- Ga₅AlSbAs₅ (space group P2, no. 3): MACE-MPA-0+D3(BJ) (machine-learned potential) longitudinal sound speed in the polycrystalline material 4.702 km/s, vt (polycrystal) 2.529 km/s, θD from the mean sound velocity 292.8 K
- K₂Y₂SO₃ (space group Pm, no. 6): DFT (PBEsol) longitudinal sound speed in the polycrystalline material 5.414 km/s, vt (polycrystal) 3.066 km/s, θD from the mean sound velocity 384.9 K
- Al₆SbP₂As₃ (space group P31m, no. 157): PET-MAD-S 1.6 (machine-learned potential) longitudinal sound speed in the polycrystalline material 5.964 km/s, vt (polycrystal) 3.416 km/s, θD from the mean sound velocity 396.8 K
- Ge₃As₄ (space group P4̄3m, no. 215): RPBE longitudinal sound speed in the polycrystalline material 3.989 km/s, vt (polycrystal) 2.337 km/s, θD from the mean sound velocity 264.2 K
- Al₃Ga₃PN₅ (space group P1, no. 1): SevenNet-l3i5 (machine-learned potential) longitudinal sound speed in the polycrystalline material 7.447 km/s, vt (polycrystal) 4.040 km/s, θD from the mean sound velocity 580.4 K